DFT results

r²SCAN gives cesium hydride (I4_1md, No. 109) a density of 3.56 g/cc, an energy relative to competing phases of 29 meV atom⁻¹ and a cohesive energy of the solid of 1.74 eV per atom. Measurements on CsH (Fm-3m) find a cohesive energy of 82 kcal/mol. Measurements on CsH (rock salt, Fm-3m) find a density of 3.41 g/cm³ (X-ray density).

r²SCAN gives Li2PdSb (F-43m, No. 216) an atomic volume of 16.0 A^3/atom.

PBEsol predicts that Sc2Pd6H (P4/mmm, No. 123) has a full-QHA αV/3 at 300 K (PBEsol) of 14.4 ppm/°C.

r²SCAN gives SbP (Fm-3m) an atomic volume of 22.0 A^3/atom.